We ran r2SCAN on interstitial Y in amorphous W64B20N16 (largest interstitial voids as initial sites, relaxed, arithmetic mean over sites) (remark: a learned potential made the glass) and found that its q_Bader(Y) at the energy minimum is 1.76 e, its Bader volume of Y at rest is 12.8 Å3, its local magnetic moment of Y in the relaxed position is 0 μB and its shortest Y–X distance (X = any atom), relaxed geometry is 2.23 angstrom. We ran r²SCAN on r²SCAN+rVV10 geometries on a surface Y atom (bonded to 5 O, and to O of the adsorbate; 1.2 Å below the adsorbate-free surface's top heavy atom; one of 2 alike) beside intact adsorbed HCOOH on uncovered (111) face of Y2O3 in its bixbyite form (adsorption density 0.52 nm⁻²) (remark: at best metastable, as a reacted form is lower) and found that its ground-state partial charge on Y from Bader analysis is 2.20 e, its final-state partial charge on Y from Bader analysis, including the charge of the core hole is 2.51 e and its spread of the Y 3d5/2 initial-state shifts across like atoms (highest minus lowest) is 0.26 eV. We ran r2SCAN on a complex of an Y atom occupying a Zr lattice site and a Mg atom occupying a Zr lattice site in monoclinic zirconium(IV) oxide (space group P2_1/c) (charge -1, atom: Y with 7 O at 2.18 to 2.86 Å, part of the defect) and found that its ground-state q_Bader(Y) is 2.22 e. We ran r2SCAN on Sr on La's site next to Y on La's site in hexagonal La2O3 (space group P-3m1) (charge -1, atom: Y with 7 O at 2.22 to 2.76 Å, part of the defect) and found that its ground-state q_Bader(Y) is 2.18 e. We ran r2SCAN on a complex of an Y atom occupying a Hf lattice site and an Al atom occupying a Hf lattice site in hafnium zirconate (HfZrO4) (space group Pc) (polar orthorhombic phase, Hf and Zr in alternate (001) planes, charge -2, atom: Y with 7 O at 2.16 to 2.45 Å, part of the defect) and found that its ground-state q_Bader(Y) is 2.23 e. We ran r2SCAN on an Y atom occupying an Al lattice site in niobium trialuminide (NbAl3) (space group I4/mmm) (lowest-energy inequivalent site) and found that its Y Bader charge is 1.17 e, its μ(Y) is 0 μB, its V_rel is 15.1 Å3, its shortest yttrium-niobium distance is 2.86 angstrom and its shortest yttrium-aluminum distance is 2.94 angstrom.